Computed values

* pristine MgO(100), C atom (bonded to 3 H and N; one of 4 alike) of intact adsorbed Hf(NEtMe)4, adsorbate coverage of 0.71 per nm²: r2SCAN+rVV10 minimum C–H bond length 1.09 Å, maximum C–H bond length 1.10 Å, d_C-N 1.46 Å, height z (z = 0 at the top heavy atom of the adsorbate-free surface) 3.0 Å
* clean anatase TiO$_2$(101), C atom (bonded to 3 H and In; one of 3 alike) of intact adsorbed InMe3, adsorbate coverage of 0.86 per nm²: r2SCAN+rVV10 minimum C–H bond length 1.09 Å, maximum C–H bond length 1.10 Å, d_C-In 2.19 Å, height z (z = 0 at the top heavy atom of the adsorbate-free surface) 1.9 Å
* (111) surface of TiN with a full oxygen overlayer where the next nitrogen layer would lie and hydrogen on every third oxygen atom, C atom (in C2H6Al; bonded to 3 H and Al; C-Al 1.99 Å) of the adsorbed product of the step O-H* + AlMe3 → O-AlMe2* + CH4, adsorbate coverage of 1.08 per nm²: r2SCAN+rVV10 (remark: an idealized termination; the product may have lower forms) minimum C–H bond length 1.09 Å, maximum C–H bond length 1.10 Å, height z (z = 0 at the top heavy atom of the adsorbate-free surface) 2.5 Å